Computed values

At the DD-PBE0 on HSE06 geometries level, arsenic replacing nitrogen in beta-silicon nitride (charge +1, spin 1/2, on the N site with 3 Si at a mean 1.73 Å, about C3h symmetry, nucleus: Si with 4 N at 1.72 to 1.74 Å, 3.98 Å from the atom with the most spin, mean of 6 alike) (remark: this charge is never the stable one) shows a ∫(ρ↑ − ρ↓) dV over the atom's Voronoi cell of 0.000 electrons.
According to PBEsol on HSE06 geometries, a pair made of an oxygen interstitial defect and a substitutional platinum impurity in silicon (charge -1, spin 1/2, about Cs symmetry, nucleus: Pt with 4 Si at 2.29 to 2.34 Å, part of the defect and with the most spin) (remark: not a gapped ground state in this method; sensitive to the k-mesh) has a ∫(ρ↑ − ρ↓) dV over the atom's Voronoi cell of 0.104 electrons.
At the r2SCAN on HSE06 geometries level, a zinc vacancy defect in IGZO (No. 10) (Ga and Zn ordered in rows, charge -1, spin 1/2, about Cs symmetry, nucleus: O with 1 Zn at 2.02 Å and 3 In at 2.15 to 2.19 Å, 2.71 Å from the atom with the most spin) (remark: this charge is never the stable one) shows a ∫(ρ↑ − ρ↓) dV over the atom's Voronoi cell of 0.064 electrons.
At the HSE06 level, nickel replacing hafnium in monoclinic hafnium oxide (charge -1, spin 1/2, about C1 symmetry, nucleus: Hf with 7 O at 2.04 to 2.25 Å, 3.78 Å from the atom with the most spin) (remark: the ground state is unsure) shows a ∫(ρ↑ − ρ↓) dV over the atom's Voronoi cell of -0.001 electrons, a l = 1 component of the spin population in the atom's PAW sphere of -0.001 electrons and a d contribution to the site's PAW-sphere spin magnetisation of -0.001 electrons.
According to PBEsol on HSE06 geometries, a vacancy of O in HfSiO4 (I41/amd) (charge -3, spin 1/2, about Cs symmetry, nucleus: Hf with 8 O at 2.09 to 2.38 Å, 5.79 Å from the atom with the most spin) (remark: the state is in doubt) has a ∫(ρ↑ − ρ↓) dV over the atom's Voronoi cell of 0.021 electrons.
At the HSE06 level, copper replacing silicon in alpha-quartz silica (No. 154) (charge +1, spin 2, about C2 symmetry, nucleus: Si with 4 O at 1.59 to 1.69 Å, 3.36 Å from the atom with the most spin, mean of 2 alike) (remark: a lower, rearranged state exists) shows a ∫(ρ↑ − ρ↓) dV over the atom's Voronoi cell of -0.009 electrons, a local s-channel spin population (PAW-sphere projection) of -0.004 electrons, a l = 1 component of the spin population in the atom's PAW sphere of -0.010 electrons and a d contribution to the site's PAW-sphere spin magnetisation of -0.001 electrons.
At the HSE06 level, B on Si's site next to a vacancy of N in Si2N2O (Cmc21) (charge -1, spin 1/2, about C1 symmetry, nucleus: Si with 1 O at 1.62 Å and 3 N at 1.73 to 1.74 Å, 2.91 Å from the atom with the most spin) (remark: this charge is never the stable one) shows a ∫(ρ↑ − ρ↓) dV over the atom's Voronoi cell of 0.009 electrons, a local s-channel spin population (PAW-sphere projection) of 0.004 electrons, a l = 1 component of the spin population in the atom's PAW sphere of 0.004 electrons and a d contribution to the site's PAW-sphere spin magnetisation of 0.001 electrons.
According to DD-PBE0 on HSE06 geometries, titanium replacing hafnium in HZO (No. 7) (polar orthorhombic phase, Hf and Zr in alternate (001) planes, charge -1, spin 1/2, about C1 symmetry, nucleus: Zr with 7 O at 2.05 to 2.25 Å, 3.42 Å from the atom with the most spin) has a ∫(ρ↑ − ρ↓) dV over the atom's Voronoi cell of 0.002 electrons.